Simulation summary

Crystal  Method  Remark  Result
ZrSi contact to InAs(001)  r2SCAN  -  interface energy 0.57 J/m²
stack of two BiOCl monolayers  r²SCAN+rVV10  -  work of separation 0.403 J/m²; shear stiffness 35.4 GPa/nm; gap between the layers' outermost nuclei 2.227 Å
R-3m Bi2Te2S(0001)/R-3 Zn2SiO4(21-31)  r²SCAN+rVV10  -  work of separation 0.41 J/m²; shortest distance across 2.68 Å; interface dipole -0.99 eV
Im-3m Cr(111) on R-3m GeSb2Te4(0001)  r²SCAN+rVV10  this method failed a lab check: work of separation  work of separation 1.95 J/m²
Pnma GeSe(001)/Ama2 Sr2GeSe4(100) heterojunction  r²SCAN+rVV10 with HSE06 band edges  -  valence offset (film less substrate) 1.50 eV; conduction offset (film less substrate) 0.20 eV
Fd-3m YPt2(100)/P6_3/mmc LaSeF(10-10)  r²SCAN+rVV10  -  shortest distance across 2.14 Å; interface dipole 0.83 eV
P213 RhSi(110) on P4mm BaTiO3(110)  r²SCAN+rVV10 with HSE06 band edges  this method failed a lab check: a barrier's change between two metals on one substrate  electron barrier 0.01 eV; hole barrier 3.27 eV
a-SiO2/Sb3Be interface  r²SCAN with HSE06 band edges  a learned potential made the glass; doubtful  hole barrier 5.248 eV
HfC contact to Ge(111)  r²SCAN with HSE06 band edges  this method failed its lab check  electron barrier 0.49 eV; hole barrier 0.17 eV
Pbam PbZrO3(001) (distorted by relaxation)/Pm-3m NiAl(110)  r²SCAN+rVV10  this method missed its lab check  static permittivity of the film's bulk crystal along the normal 89.1; electronic permittivity of the film's bulk crystal along the normal 5.72
C2/m BaBiO3(20-1)/P-3m1 PtS2(0001) heterojunction  r²SCAN+rVV10 with HSE06 band edges  -  valence offset (film less substrate) 0.61 eV; conduction offset (film less substrate) 0.00 eV
Ti(0001) bonded to Si2N2O(010)  r²SCAN+rVV10  this method failed its lab check  work of separation 3.72 J/m²; work of adhesion (at most twice the metal's surface energy) 3.72 J/m²; contact angle 57 degrees
crystalline CuTa on amorphous Al2O3 with 2 O/nm² between them  r2SCAN  a learned potential made the glass; this method failed its lab check  effective work function 4.119 eV
F-43m AlAs(110)/I-42d ZnSiAs2(101)  r²SCAN+rVV10  -  work of separation 0.90 J/m²; shortest distance across 2.33 Å; interface dipole 0.10 eV
ScSi contact to ZnO(0001)  r2SCAN  -  interface energy -5.01 J/m²
P6_3/mmc MoS2(0001)/I4/mcm SrS2(112) heterojunction  r²SCAN+rVV10 with HSE06 band edges  -  valence offset (film less substrate) -0.70 eV; conduction offset (film less substrate) -1.63 eV